At the DFT-LDA level, Al2Au [I4/mcm] (at 9 GPa) shows a DOS within ~0.2 eV of E<sub>F</sub> of 0.339 states/eV per atom.

According to DFT (PBEsol), Pt<sub>6</sub>CoMn [Pmm2] has a DOS within ~0.2 eV of E<sub>F</sub> of 1.305 states/eV per atom, a spin polarization near the Fermi level of -9.58 % and a largest single-site spin moment (m<sub>max</sub>) of 3.557 μB.

According to DFT (PBEsol), B2 AuMg [Pm-3m] has a DOS within ~0.2 eV of E<sub>F</sub> of 0.281 states/eV per atom, an average Fermi velocity of 13.44 10⁵ m/s and a melting temperature T<sub>m</sub> of 1358 K. When it is measured, the melting point is 1150 °C (thermal analysis).

According to PW91, AlRu<sub>2</sub>Nb [Fm-3m] has a DOS within ~0.2 eV of E<sub>F</sub> of 0.075 states/eV per atom.

At the DFT (PBEsol) level, Sn2CGe [Cm] shows a DOS within ~0.2 eV of E<sub>F</sub> of 0.098 states/eV per atom.

According to WC, L10 GaTi ((001) in-plane biaxial strain of +2.4%, no out-of-plane cell relaxation) has a DOS within ~0.2 eV of E<sub>F</sub> of 0.734 states/eV per atom and an average Fermi velocity of 4.122 10⁵ m/s.

According to DFT-LDA, TiFe3O6 [R3] (+2% biaxial strain in the (0001) plane, other dimensions held) has a DOS within ~0.2 eV of E<sub>F</sub> of 0.562 states/eV per atom, a spin polarization near the Fermi level of -65.91 %, a largest single-site spin moment (m<sub>max</sub>) of 3.436 μB, an E(ε) − E(0) of 10.12 meV/atom and an avg. in-plane stress (+ = tension) of 8.294 GPa.

At the LAK level, BiZnHgBr [P3m1] (constrained to the HgZnBiI lattice) shows a DOS within ~0.2 eV of E<sub>F</sub> of 0.194 states/eV per atom and an average Fermi velocity of 3.169 10⁵ m/s.

According to revPBE, NiCoSi<sub>4</sub> [R-3m] has a DOS within ~0.2 eV of E<sub>F</sub> of 0.180 states/eV per atom.

At the DFT (PBEsol) level, NiCoSi<sub>2</sub> [P2<sub>1</sub>] (under uniaxial strain of -1% in the [100] direction) shows a DOS within ~0.2 eV of E<sub>F</sub> of 0.399 states/eV per atom, an E(ε) − E(0) of 0.865 meV/atom and a uniaxial tensile stress (negative in compression) of -2.526 GPa.

According to DFT (PBEsol), Sn<sub>3</sub>Sb<sub>2</sub> [Pn-3m] (biaxial ε<sub>∥</sub> = -1%, (001) plane) (remark: doubtful: the k-mesh, or the interpolation on it, may be too coarse) has a DOS within ~0.2 eV of E<sub>F</sub> of 0.326 states/eV per atom.

At the DFT (PBE) level, Cr3Co3Ir2 [P-6m2] (-0.8% biaxial strain in the (0001) plane) shows a DOS within ~0.2 eV of E<sub>F</sub> of 1.034 states/eV per atom.